Compound; System; Method; Remark; EB(Y 3d5/2) − EB(substrate Y 3d5/2) [eV]
hydroxylated (111) surface of bixbyite-type Y2O3 with a bridging OH coverage of 3.1 nm⁻²; "surface Y atom (bonded to 6 O, and to O of the adsorbate; 1.5 Å below the adsorbate-free surface's top heavy atom) beside reacted acetic acid (split into C2H3O2 (on Y) and H (on O)), coverage 0.52 per nm²"; PBEsol ΔSCF on r2SCAN+rVV10 geometries; "its lab check passed, but had no case like this; other products may be lower; less sure for a transition metal in a compound"; 0.47